Calculations on a freestanding sheet of BiNbC₂ [R3m, no. 160] (thickness of 4 layers) with PBE+D3(BJ) (remark: doubtful) yield a work function φ of 5.65 eV. Calculations on a L12 AlFe₃(111) slab (8.3 Å thick film) with DFT-PBEsol yield a work function φ of 4.92 eV. With DFT-PBE, we obtain for the (110) surface of TaWMo2 [Fm-3m] (4.5 Å film) a work function φ of 4.42 eV. With DFT-PBEsol, we obtain for a freestanding sheet of AlSb a work function φ of 4.19 eV. With PW91, we obtain for a WMo₂(001) slab [Fmmm, no. 69] (13.3 Å thick film) a work function φ of 4.14 eV. Calculations on the (11-20) surface of BaHfO2 [R3m] (7.3 Å film) with DFT (LDA) yield a work function φ of 1.41 eV. With PBE+D3(BJ), we obtain for a B2 AuMg(110) slab (18.4 Å thick film) a work function φ of 4.12 eV. With r2SCAN+D3(BJ), we obtain for a freestanding sheet of ZrTaS₂Se₂ [Pm, no. 6] (thickness of 3 layers) (remark: doubtful) a work function φ of 5.19 eV.